DFT results

compound & symmetry & method & result \\
\hline
ZrMoP & Pnma & r²SCAN & shortest Mo–P distance 2.47 Å; shortest Zr–P distance 2.70 Å \\
YTiN2 & R-3m & r²SCAN & shortest Ti–N distance 2.18 Å; shortest Y–N distance 2.38 Å \\
Y$_3$Mg$_2$RuIr$_2$Zn & Amm2 & r²SCAN & shortest Ru–Zn distance 2.58 Å; shortest Mg–Ru distance 2.69 Å; shortest Mg–Ir distance 2.76 Å; shortest Y–Ru distance 2.86 Å; shortest Y–Ir distance 2.93 Å \\
Rb2Nb3F9 & C2/m & r²SCAN & shortest Nb–F distance 2.05 Å; shortest Rb–F distance 2.70 Å \\
ScRhGe & P4/nmm & r²SCAN & shortest Rh–Ge distance 2.54 Å; shortest Sc–Rh distance 2.84 Å \\
RhPt2Au & P4mm & r²SCAN & shortest Rh–Pt distance 2.71 Å; shortest Au–Au distance 2.79 Å; shortest Pt–Pt distance 2.79 Å \\
Ba$_5$PbS$_6$ & C2/m & r2SCAN+rVV10 & shortest Pb–S distance 3.10 Å; shortest Ba–S distance 3.15 Å \\
Zn$_2$FeTeO$_6$ & P1 & r2SCAN+U & shortest Te–O distance 1.92 Å; shortest Zn–O distance 1.97 Å; shortest Fe–O distance 2.02 Å \\
Tl$_5$Sr$_3$Br$_{12}$ & P$\bar{6}$2m & r2SCAN+rVV10 & shortest Sr–Br distance 2.99 Å; shortest Tl–Br distance 3.15 Å \\
RbKCdO$_2$ & I4mm & r²SCAN & shortest Cd–O distance 1.96 Å; shortest Rb–O distance 2.74 Å; shortest K–O distance 2.75 Å \\
RbAuPo & Pmma & r2SCAN+rVV10 & shortest Au–Po distance 2.72 Å; shortest Rb–Au distance 3.60 Å \\
CaIn$_3$Ga & C2/m & r²SCAN & shortest Ga–Ga distance 2.61 Å; shortest In–Ga distance 2.85 Å; shortest Ca–Ga distance 3.25 Å \\